Task: estimate the HSE06 result for a missing O atom near the interface of noncrystalline SiO₂ with the β-Ga₂O₃(010) surface (0.8 Å into the β-Ga2O3 from interface 1, at a site bonded to 2 Ga + 1 Si) (remark: one site in one model; shallow levels aren't counted; includes a wider rearrangement of the stack).
Answer: favoured charge state q at EF = E_VBM of β-Ga₂O₃ 2 e and stable charge state at EF = CBM of β-Ga₂O₃ 0.00 e

Q: What does r2SCAN give for a complex of one oxygen vacancy and 2 fluorine atoms near the interface of amorphous Al₂O₃ with the β-Ga₂O₃(-201) substrate (β-Ga₂O₃, 1.1 Å from interface 1) (remark: one site in one model; shallow levels aren't counted; includes a wider rearrangement of the stack)?
A: The favoured charge state q at EF = E_VBM of β-Ga₂O₃ is 2 e and the stable charge state at EF = CBM of β-Ga₂O₃ is 0.00 e.